First-principles data

DFT (r2SCAN) run on orthorhombic Li₂ZrO₃ (space group Fddd, orthorhombic) finished: electron hopping barrier = 0.24 eV